crystal & symmetry & system & theory & remark & result \\
\hline
cubic diamond (C) & - & substitutional Sb atom (Sb(C)), charge state +1 & hybrid DFT (HSE06) & from a small supercell, whose images affect the defect strongly & diagonal element of the isotropic on-site force-constant matrix of Sb 62.2 eV/Å² \\
zincblende BP & - & Sb substituting for P (Sb(P)), electrically neutral & DFT (r2SCAN) & - & diagonal element of the isotropic on-site force-constant matrix of Sb 23.4 eV/Å² \\
c-BAs & - & Sb substituting for B (Sb(B)), q = +1, spin S = 1/2 & hybrid DFT (HSE06) & from a small supercell, whose images affect the defect strongly & on-site force constant of Sb along the softest direction 17.8 eV/Å²; on-site force constant of Sb along the intermediate principal axis 18.8 eV/Å²; largest eigenvalue of the on-site force-constant matrix of Sb 18.8 eV/Å² \\
3C-SiC & F-43m & Sb on Si's site, charge +1 & DFT (PBEsol) & from a small supercell, whose images affect the defect strongly & diagonal element of the isotropic on-site force-constant matrix of Sb 28.1 eV/Å² \\
beta-Ga2O3 & - & Sb substituting for Ga (Sb(Ga)), defect with net charge +2 on a six-coordinate (octahedral) Ga site & DFT (PBEsol) & - & on-site force constant of Sb along the softest direction 30.3 eV/Å²; on-site force constant of Sb along the intermediate principal axis 36.9 eV/Å²; largest eigenvalue of the on-site force-constant matrix of Sb 40.5 eV/Å² \\
wurtzite BeO & - & Sb substituting for Be (Sb(Be)), charge state +1 & DFT (r2SCAN) & - & on-site force constant of Sb along the softest direction 23.8 eV/Å²; on-site force constant of Sb along the intermediate principal axis 25.0 eV/Å²; largest eigenvalue of the on-site force-constant matrix of Sb 25.0 eV/Å² \\
BN & F-43m & Sb on B's site, charge +2 & hybrid DFT (HSE06) & from a small supercell, whose images affect the defect strongly & diagonal element of the isotropic on-site force-constant matrix of Sb 57.1 eV/Å² \\
zincblende InP & No. 216 & Sb substituting for In (Sb(In)), electrically neutral & hybrid DFT (HSE06) & from a small supercell, whose images affect the defect strongly; the force constants are rough & diagonal element of the isotropic on-site force-constant matrix of Sb 8.0 eV/Å² \\
beta-Si3N4 & P63/m & Sb on Si's site, charge +1 & DFT (PBEsol) & its small supercell probably lowers the symmetry & on-site force constant of Sb along the softest direction 30.7 eV/Å²; on-site force constant of Sb along the intermediate principal axis 38.7 eV/Å²; largest eigenvalue of the on-site force-constant matrix of Sb 42.7 eV/Å² \\
rhombohedral GaInZnO4 & No. 160 & Sb substituting for In (Sb(In)), ordered structure, +2 charge state & hybrid DFT (HSE06) & - & on-site force constant of Sb along the softest direction 27.0 eV/Å²; on-site force constant of Sb along the intermediate principal axis 38.1 eV/Å²; largest eigenvalue of the on-site force-constant matrix of Sb 38.8 eV/Å² \\
hexagonal InN & - & Sb substituting for In (Sb(In)), charge state +2 & hybrid DFT (HSE06) & - & on-site force constant of Sb along the softest direction 27.4 eV/Å²; on-site force constant of Sb along the intermediate principal axis 28.7 eV/Å²; largest eigenvalue of the on-site force-constant matrix of Sb 28.7 eV/Å² \\
zincblende AlAs & No. 216 & Sb substituting for As (Sb(As)), electrically neutral & DFT (PBEsol) & - & diagonal element of the isotropic on-site force-constant matrix of Sb 10.5 eV/Å² \\